First-principles data

Calculations on Re substituting for Se in beta-InSe (25% Re) with DFT (LDA) (remark: doubtful) yield a net spin magnetisation per cell of 0.004 μ_B and a maximum site-projected spin moment of 0.001 μ_B.
Calculations on silicon replacing phosphorus (Si(P)) in monobasic potassium phosphate [Fdd2, No. 43] (1 in 4) with DFT-r2SCAN yield a net spin magnetisation per cell of 1 μ_B and a maximum site-projected spin moment of 0.380 μ_B.
With HSE12s, we obtain for a neutral vanadium-site vacancy (v(V)) (site 1 of 2) in W₂V₂S₇Se [Cm, No. 8] (24-atom cell) (remark: doubtful: the cell, or its vacuum, may be too small for this result) a net spin magnetisation per cell of 1.02 μ_B and a maximum site-projected spin moment of 1.324 μ_B.
With DFT (LDA), we obtain for zirconium replacing yttrium (Zr(Y)) in Y₂MnS₄ [I4₁/amd, No. 141] (1 in 8) (remark: doubtful: the moment doesn't fit the electron count, so bands are partly filled on this k-mesh) a net spin magnetisation per cell of 19.22 μ_B and a maximum site-projected spin moment of 4.629 μ_B.
With DFT-r2SCAN, we obtain for antimony replacing silicon (Sb(Si)) in wurtzite-stannite copper zinc silicon selenide (1 in 4) a net spin magnetisation per cell of 0.989 μ_B and a maximum site-projected spin moment of 0.126 μ_B.
With DFT-r2SCAN, we obtain for nickel replacing gallium (Ni(Ga)) in MnGaGe [P4/nmm, No. 129] (1 in 8) (remark: doubtful) a net spin magnetisation per cell of 17.85 μ_B.
With DFT (LDA), we obtain for phosphorus replacing oxygen (P(O)) (site 1 of 4) in CaGa₄O₇ [C2/c, No. 15] (1 in 14) (remark: doubtful: the k-mesh, or the interpolation on it, may be too coarse) a net spin magnetisation per cell of 0.500 μ_B and a maximum site-projected spin moment of 0.280 μ_B.
Calculations on neutral lithium at an interstitial site (Liᵢ) in NaAcTe₂ [R3̄m, No. 166] (28-atom cell) with DFT-r2SCAN (remark: doubtful) yield a net spin magnetisation per cell of 0.233 μ_B and a maximum site-projected spin moment of 0.018 μ_B.
With DFT-r2SCAN, we obtain for Ti substituting for Sc in Sc2In2GaN5 [Immm] (1 in 6) a net spin magnetisation per cell of 0.958 μ_B and a maximum site-projected spin moment of 0.512 μ_B.
With optB86b-vdW+U, we obtain for As substituting for Ge in orthorhombic CuGeO3 [Pmma] (1 in 8) (remark: not the ground state) a net spin magnetisation per cell of 7.037 μ_B and a maximum site-projected spin moment of 0.697 μ_B.
With MN15-L, we obtain for a neutral nitrogen-site vacancy (V(N)) (3-fold site) in AlB₄N₅ [I4̄, No. 82] (30-atom cell) a net spin magnetisation per cell of 1 μ_B and a maximum site-projected spin moment of 0.219 μ_B.
Calculations on ruthenium replacing tantalum (Ru(Ta)) in alpha-strontium metatantalate (1 in 8) with DFT-r2SCAN yield a net spin magnetisation per cell of 3 μ_B and a maximum site-projected spin moment of 1.709 μ_B.